Q: What does r²SCAN on HSE06 geometries give for the N(B) defect in hexagonal boron nitride (at the measured lattice, charge +1, spin 1/2, about D3h symmetry, nucleus: B with 3 N at 1.45 Å, 3.63 Å from the atom with the most spin, mean of 6 alike) (remark: in a test radical the isotropic part was over 25% off the all-electron value)?
A: The a_iso(¹¹B) is 0.05 MHz and the A_dip(¹¹B) (A∥ = A_iso + 2A_dip) is 0.40 MHz.